Simulation summary

Compound & Space group & Case & Method & Remark & m$_{e}$* [m_e] \\
\hline
Bi2STeI2 & Pm & - & rVV10 & - & 0.23 \\
cesium beryllium chloride CsBeCl$_{3}$ & C2/m & - & HSE12 & - & 0.42 \\
Ag2AlGaS4 & C2/m & - & DFT-PBEsol & doubtful & 0.36 \\
sodium lithium cobalt hydride Na$_{2}$LiCoH$_{6}$ & Fm$\bar{3}$m & - & DFT-PBEsol & - & 0.86 \\
MgAg$_{2}$SiTeS$_{3}$ & Cm & - & mTASK & - & 0.32 \\
ordered Lu$_{2}$Zr$_{1.5}$Ti$_{0.5}$O$_{7}$ & R$\bar{3}$m & - & optB88-vdW & - & 0.66 \\
strontium zirconium tin oxide Sr$_{2}$ZrSnO$_{6}$ & P2$_{1}$/c & - & SG4 & - & 0.57 \\
magnesium manganese chloride MgMn$_{2}$Cl$_{6}$ & C2/m & - & DFT-r2SCAN & not the ground state & 1.59 \\
Ga2Se3 & C2/m & sheet, 2 layers & HSE06+D3(BJ) & - & 0.20 \\
ordered InTe$_{0.5}$S$_{0.5}$ & Pmn2$_{1}$ & - & DFT-r2SCAN & doubtful: it relaxed to a cell whose proportions differ from the given one's by over 8% & 0.43 \\
copper scandium indium oxide Cu$_{3}$ScIn$_{2}$O$_{6}$ & C2/m & - & optPBE-vdW & - & 0.60 \\
strontium beryllium phosphide SrBe$_{2}$P$_{2}$ & I4/mmm & - & DFT-PBEsol & - & 0.37 \\
cesium silver gold iodide Cs$_{6}$AgAu$_{3}$I$_{2}$ & C2 & - & DFT-HSE06 & doubtful & 0.79 \\
barium lead aluminum oxide BaPbAl$_{4}$O$_{8}$ & Pm & - & rMGGAC & doubtful & 3.79 \\
Pb$_{2}$GeBr$_{6}$ & P$\bar{3}$1m & 2D sheet, 1L nanosheet & rVV10 & - & 0.31 \\
Mo5Se8Te2 & Cm & - & DFT-r2SCAN & doubtful & 0.63 \\